Simulation summary

HISS predicts that CuSnBi (F4̄3m) (P = 3 GPa) has a calculated bandgap of 0.00 eV.
DFT-HSE06 gives SrZrCu2 (P4/mmm) a calculated bandgap of 0.00 eV.
DFT-r2SCAN gives Ag₂CdSnSe₃S (Pm) a calculated bandgap of 0.00 eV.
DFT-HSE06 gives Mg₂CdZnTe₄ (P4̄m2) a calculated bandgap of 2.39 eV.
PBEsol+SOC gives magnetite (Fe₃O₄) (Fd3̄m) a calculated bandgap of 0.00 eV.
DFT-PBEsol gives ZnY₂ScC (P4/mmm) a calculated bandgap of 0.00 eV.
r2SCAN+SOC predicts that AgSbF4 (P4/mmm) has a calculated bandgap of 2.00 eV.
DFT-HSE06 gives SnPbF₂Br₂ (Pm) a calculated bandgap of 3.08 eV.